DFT results

Calculations on the reaction [C2H3O2]* + Mo(C6H6)2 → [C2H3O2]Mo(C6H6)* + C6H6 at a full inhibitor layer of acetic acid (bound by AcOH + OH* → C2H3O2* + H2O; 3.4 per nm²) on OH-terminated amorphous SiO$_{2}$ (4.1 OH nm⁻²) (1.45 nm² cell, gas at 10 Pa) with transition-state theory on rev-vdW-DF2//r²SCAN+rVV10 (remark: not checked against measurements; from a constrained structure, not a true saddle; one patch of a glass that a learned potential made; the slab has a lower form; with estimated vibrations) yield an Arrhenius activation energy referenced to the adsorbed state at 250 °C of 1.89 eV and a lg(k/s⁻¹) for the reaction starting from the adsorbed state, 250 °C of -6.2.

Calculations on polar orthorhombic Hf$_{0.5}$Zr$_{0.5}$O$_{2}$ (space group 29) with cation-site La at 6.25% and compensating O vacancies on 1.56% of the O sublattice ((001) film at -2% biaxial strain, one quasi-random Hf15Zr15La2O63 cell, single domain, axis 1 the long one and 3 along the polarization as counted from fluorite) with r²SCAN+rVV10 (remark: not checked against measurements; functionals disagree widely) yield an effective d$_{33}$ of a film clamped by its substrate, along the film normal of 0.90 pm/V.

Calculations on L11 PtCu (space group R-3m) (r2SCAN structure) with LAK yield a specific Sharvin conductance, (0001) plane of 0.495 ×10¹⁵ S/m², a specific Sharvin conductance, (10-10) plane of 1.00 ×10¹⁵ S/m², a specific Sharvin conductance, (11-20) plane of 1.04 ×10¹⁵ S/m² and a specific Sharvin conductance, (10-11) plane of 1.01 ×10¹⁵ S/m².

With RPBE, we obtain for B at the Mo/β-Si$_{3}$N$_{4}$ coincidence phase boundary, (110) plane of Mo against (0001) plane of β-Si$_{3}$N$_{4}$ (one solute atom per 1.05 nm², matched at 15:2 surface cells, rotated by 19.5°, Si3N4 strained by 3.6% and 1.5%) (remark: not checked against measurements; an idealized interface, with no sites tried inside the Si3N4) a min E$_{seg}$ vs. interstitial solute in bulk Mo (E$_{seg}$ < 0: segregation favored) of -1.39 eV.

Calculations on the reaction cyclo[C(CH3)(NCH3)N(CH3)Si]* → SiC(CH3)(NCH3)2* on Ir(111) with harmonic transition-state theory on r²SCAN+rVV10//rev-vdW-DF2 (remark: the same calculation in rev-vdW-DF2 missed its lab check on barriers; only an estimate, as no saddle converged; further bonds break past the saddle) yield a log10 of the rate constant of the forward reaction in s⁻¹ at 200 °C of -12.9, a log10 of the rate constant of the forward reaction in s⁻¹ at 300 °C of -8.4 and a log10 of the rate constant of the forward reaction in s⁻¹ at 400 °C of -5.1.

With HSE06-D3//r²SCAN+rVV10, we obtain for F2 adsorbed on chlorinated monoclinic HfO2(-111), with 2.3 terminal Cl and 6.9 bridging Cl per nm² (coverage 0.76 per nm², reacted: split into 2 × F (on Hf), 1 F-F bond opened) (remark: not checked against measurements; other products may be lower) a reactive adsorption energy relative to the gas-phase molecule (negative = exothermic) of -4.62 eV.

With HSE06+rVV10 on r²SCAN+rVV10 geometries, we obtain for single Cr atom on Se-deficient freestanding monolayer 1T-HfSe$_{2}$, with a closest pair of Se atoms removed from the top and bottom surfaces (remark: the same calculation in r2SCAN+rVV10 missed its lab check; the empty opening is metastable) an adsorption energy at the most stable site, relative to the isolated atom (positive = bound) of 2.57 eV, an E$_{TS}$ − E$_{free}$ atom for penetration through the sheet of -1.44 eV, an energy at the most stable site relative to an adatom on the pristine sheet of -0.53 eV and a saddle-point energy for permeation through the sheet, relative to an adatom on the pristine sheet of 0.60 eV.

Calculations on the gas-phase dissociation ZrEt4⁻ → ZrEt3⁻ + C2H5 with ωB97M-V//ωB97X-D3(BJ) (remark: not checked against measurements) yield a dissociation energy D_0 of 2.63 eV.

Calculations on an isolated Rh adatom at an Ru-alloyed A-type step edge on Rh(111) (Ru in alternate edge sites) with r²SCAN+rVV10 (remark: this method missed its lab check on barriers; the slab's magnetism may be an artefact; the added element's arrangement is assumed) yield an E$_{d}$ on the upper terrace (hop mechanism) of 0.181 eV, an energy barrier for an adatom at the upper step edge to hop down to the lower terrace of 0.538 eV, an Ehrlich–Schwöbel barrier via hopping (saddle-point energy at the step minus that on the terrace) of 0.209 eV, a step-descent barrier by exchange, from the upper step edge of 0.269 eV and an ES barrier for descent by exchange, E$_{saddle}$(step) − E$_{saddle}$(terrace) of -0.060 eV.

Calculations on the gas-phase reaction Si(CH3)2(N(CH3)2)2 + Si(OH)(CH3)(OSiH3)2 → Si(CH3)(OSiH3)2(OSi(CH3)2(N(CH3)2)) + HN(CH3)2 (second reactant: a molecular model of a silanol beside a methyl; surface modeled: a low-k organosilicate) with PW6B95-D3(BJ)//ωB97X-D3(BJ) (remark: not checked against measurements) yield an enthalpy change of the reaction at 298 K of -88.6 kJ/mol.

With r²SCAN, we obtain for the 90° partial dislocation of Shockley type in AlP (space group F-43m) (Burgers vector 1/6⟨112⟩, line along ⟨110⟩, glide plane (111), core structure: glide set, with the single-period reconstruction, dipole array with cores 19 Å apart) (remark: not checked against measurements) a minimum Voronoi atomic volume deviation from the bulk value in the P dislocation core of -6.5 % and a max. ΔV/V$_{bulk}$ of the atomic Voronoi cells at the P core of 5.1 %.

Calculations on bis(tert-butylimido)bis(dimethylamido)molybdenum adsorbed on a full inhibitor layer of bis(dimethylamino)dimethylsilane (bound by SiMe2(NMe2)2 + H* → SiC4H12N* + C2H7N; 1.8 per nm²) on OH-terminated amorphous Al$_{2}$O$_{3}$ (7.2 OH nm⁻²) (1.11 nm² cell) with r²SCAN+rVV10 (remark: not checked against measurements; crowded by its periodic images; one patch of a glass that a learned potential made; the slab has a lower form) yield a molecular E$_{ads}$, negative for exothermic adsorption of -0.69 eV.

Calculations on the reaction C5H7O2* + H* → Hacac at a full inhibitor layer of acetylacetone (enol) (bound by Hacac + OH* → C5H7O2* + H2O; 2.0 per nm²) on OH-terminated amorphous TiO$_{2}$ (4.1 OH nm⁻²) (1.46 nm² cell) with transition-state theory on ωB97M-V//r²SCAN+rVV10 (remark: r2SCAN+rVV10 missed its lab check on layers' densities and losses; a higher saddle may lie on the way; one patch of a glass that a learned potential made) yield a k$_{B}$ T² d ln k$_{fwd}$/dT at 250 °C of 0.39 eV, a log10(k$_{f}$/s⁻¹) at 250 °C of 9.2 and a log10 of the back-reaction rate constant in s⁻¹ at 250 °C of 11.7.

Calculations on an O atom (bonded to 1 In, 1 Ga and 1 Zn at 1.83 to 2.05 Å) in amorphous In-Ga-Zn oxide (In:Ga:Zn = 1:3:2) (defect-free, quenched sample 1) with r²SCAN with semicore states (remark: such values missed their lab check; a learned potential made the glass) yield a NQCC C_Q for ¹⁷O of 5.37 MHz.

Calculations on gaseous BCl(OtBu)⁻ (singlet, in loosely held pieces, anion of: (tert-butoxo)chloroboron) with ωB97X-D3(BJ) yield an E$_{ZPE}$ of 3.502 eV.

Calculations on adsorbed SiFI3 on the Si-terminated (011) surface of MnP-type RhSi (axis convention b < a < c) with rev-vdW-DF2 (remark: this method missed its lab check; some starts fell apart, so it may be short-lived) yield an adsorption energy E$_{ads}$ (negative = bound) of -0.88 eV and a formation energy w.r.t. HF(g) + SiH$_{4}$(g) + HI(g) + H$_{2}$(g) of -4.05 eV.